First-principles data

crystal & space group & method & C44 [GPa] & Hill-averaged Poisson ratio & polycrystalline longitudinal elastic wave velocity vl [km/s] & aggregate shear-wave velocity VS [km/s] & Debye characteristic temperature from elastic data [K] \\
\hline
Zr3CuPtNiAl3 & P-6 & EAM (force field) & 46.53 & 0.417 & 4.390 & 1.654 & 216.3 \\
IrCu3 & I4/mmm & PET-MAD-S 1.6 (machine-learned potential) & 106.0 & 0.341 & 4.657 & 2.288 & 331.6 \\